Simulation summary

- ZrMoN2 (Pnma), (010) surface, 6.1 Å film: hybrid DFT (HSE06) (remark: doubtful: it includes the strain energy of another functional's geometry) E_surf 2.42 J/m2
- ScNi2Al2 (P4/nmm), (100) surface, 7.6 Å film: SevenNet-0 (machine-learned potential) E_surf 1.39 J/m2
- orthorhombic Rh3Co7 (Amm2), (0 1 0)-oriented surface, 12.8 Å film: DFT (PBEsol) E_surf 2.73 J/m2
- trigonal ScCuSe2 (P3m1), (11-20)-oriented surface, 11.7 Å film: MACE-MPA-0 (machine-learned potential) E_surf 0.50 J/m2
- orthorhombic InGa2Sb3 (C2221), (1 1 0)-oriented surface, 12.0 Å film: MACE-MPA-0 (machine-learned potential) E_surf 0.26 J/m2
- monoclinic Ni3Te2Se4 (C2/m), (0 1 0)-oriented surface, 7.3 Å film: SOGGA (remark: doubtful: it includes the strain energy of another functional's geometry) E_surf 0.75 J/m2
- orthorhombic Zn2GaNO2 (Cmc21), (1 0 0)-oriented surface, 14.4 Å film: SevenNet-0 (machine-learned potential) E_surf 0.67 J/m2
- Mg3AuZn2 (P4/mmm), (110) surface, 7.0 Å film: WC (remark: doubtful: it includes the strain energy of another functional's geometry) E_surf 1.01 J/m2
- monoclinic Zr2Mo3Si4 (P21/c), (0 1 0)-oriented surface, 13.4 Å film: DFT (r2SCAN) E_surf 2.36 J/m2
- monoclinic BaAuSbSe3 (P21/m), (0 1 0)-oriented surface, 4.1 Å film: DFT (r2SCAN) E_surf 0.26 J/m2
- tetragonal CdHg2Zn2Te5 (I-4m2), (1 0 0)-oriented surface, 8.9 Å film: hybrid DFT (HSE06) E_surf 0.19 J/m2
- monoclinic AgAuCuSn (P21/m), (1 0 0)-oriented surface, 10.2 Å film: BLYP (remark: doubtful: it includes the strain energy of another functional's geometry) E_surf 0.05 J/m2
- tetragonal MgPt5Ag2 (I4/mmm), (1 0 0)-oriented surface, 5.9 Å film: hybrid DFT (HSE06) (remark: doubtful: it includes the strain energy of another functional's geometry) E_surf 1.64 J/m2
- rhombohedral AgCuZn2 (R-3m), (11-20)-oriented surface, 4.1 Å film: vdW-DF-C09 (remark: doubtful: it includes the strain energy of another functional's geometry) E_surf 1.72 J/m2
- CsCl-type CaPd (Pm-3m), (110) surface, 14.7 Å film: hybrid DFT (HSE06) (remark: doubtful: it includes the strain energy of another functional's geometry) E_surf 0.71 J/m2
- Zr4CuSe4S4 (F-43m), (001) surface, 15.6 Å film: DFT (PBEsol) E_surf 0.49 J/m2
- rhombohedral La2SbSe (R-3m), (11-20)-oriented surface, 11.1 Å film: hybrid DFT (HSE06) (remark: doubtful: it includes the strain energy of another functional's geometry) E_surf 0.92 J/m2
- tetragonal LaCuRhGe2 (I-4m2), (1 0 0)-oriented surface, 4.2 Å film: DFT (r2SCAN) E_surf 1.19 J/m2
- tetragonal BaMgAgGe2 (I-4m2), (1 0 0)-oriented surface, 9.0 Å film: r2SCAN+SOC (remark: doubtful: it includes the strain energy of another functional's geometry) E_surf 0.91 J/m2
- monoclinic NiAu5 (C2/m), (1 0 0)-oriented surface, 8.7 Å film: hybrid DFT (HSE06) (remark: doubtful: it includes the strain energy of another functional's geometry) E_surf 0.95 J/m2
- tetragonal Nb2Ru3Al (P4/mmm), (1 1 0)-oriented surface, 6.6 Å film: hybrid DFT (HSE06) (remark: doubtful: it includes the strain energy of another functional's geometry) E_surf 2.38 J/m2
- Fe2Ir (C2/m), (001) surface, 5.8 Å film: hybrid DFT (HSE06) (remark: doubtful: it includes the strain energy of another functional's geometry) E_surf 2.44 J/m2
- TlFeS2 (C2/m), (100) surface, 5.0 Å film: DFT (r2SCAN) (remark: doubtful) E_surf 0.04 J/m2
- tetragonal Zr8Bi (I4/mmm), (0 0 1)-oriented surface, 8.4 Å film: DFT (r2SCAN) E_surf 1.52 J/m2